DFT results

Crystal; Space group; experiment; Theory; Remark; E_form [eV/atom]
orthorhombic Pb2SiO4; Pnma; Pb2SiO4 (phase not stated): formation enthalpy -327.39 kcal/mol, or -2.0281 eV/atom (298 K, crystalline); SevenNet-0 (machine-learned potential); -; -1.90
Nb2BiS6; C2/m; -; OFR2; doubtful: it includes the strain energy of another functional's geometry; -0.76
Ta2GaGe; P63/mmc; -; SOGGA; -; 0.05
trigonal VW3C2N2; P3m1; -; OFR2; doubtful: it includes the strain energy of another functional's geometry; -0.44
Ba2HfOS3; Immm; -; GGA-PBEsol; -; -2.37
orthorhombic YNiCu; Pmma; -; r2SCAN+rVV10; -; -0.28
cubic K2ZrTaO6; Fm-3m; -; GGA-PBEsol; -; -2.63
monoclinic Sr4PBr5; C2/m; -; PET-MAD-S 1.6 (machine-learned potential); -; -2.30